Calculated properties

crystal  space group  case  theory  result
TiSn3S7Te  No. 156  -  r²SCAN+D3(BJ)  lattice parameter a 3.646 angstrom; unit cell dimension c 24.15 angstrom
MgZn3S4  Pmm2  In substituting for Mg, 1 in 4  r2SCAN meta-GGA  lattice parameter a 3.862 angstrom; unit cell dimension b 7.803 angstrom; unit cell dimension c 5.500 angstrom; ⟨d⟩ from the doped site to its 4 NNs 2.628 angstrom; change in cell volume per atom 2.055 %